First-principles data

| crystal | symmetry | case | method | result |
|---|---|---|---|---|
| Y5Sc3 | P4mm | neutral Sc interstitial, 32-atom cell | r2SCAN meta-GGA | DOS near EF (about ±0.4 eV) 1.589 states/eV per atom |
| Ni2In3 | P-3m1 | Cr_In center (11-fold site), sublattice concentration 1/18 | GGA-PBEsol | DOS near EF (about ±0.4 eV) 0.417 states/eV per atom; spin polarization P close to the Fermi level 10.81 %; net μ_spin per cell 3.676 μB; largest local spin magnetic moment μ_spin 3.210 μB |
| Cu2SnTe3 | Cm | Mg_Cu center, sublattice concentration 1/10 | MS1 | DOS near EF (about ±0.4 eV) 0.288 states/eV per atom |
| SrPdRhGe2 | I-4m2 | Ge_Pd^{0} center, cell size N_atoms = 25 | r2SCAN meta-GGA | DOS near EF (about ±0.4 eV) 0.507 states/eV per atom |
| Ba5Ag2Sn | Fmmm | V_Sn^{0} center, cell size N_atoms = 32 | GGA-PBEsol | DOS near EF (about ±0.4 eV) 0.981 states/eV per atom |
| Au2In3Sn | P-4m2 | V_In^{0} center (site 3 of 3), cell size N_atoms = 24 | r²SCAN+rVV10 | DOS near EF (about ±0.4 eV) 0.328 states/eV per atom |
| MgAg2TeSe4 | Imma | In_Mg center, sublattice concentration 1/4 | r2SCAN meta-GGA | DOS near EF (about ±0.4 eV) 0.158 states/eV per atom |
| YAuIn | P31m | V_Y^{0} center, cell size N_atoms = 27 | HSE06 hybrid DFT | DOS near EF (about ±0.4 eV) 0.396 states/eV per atom |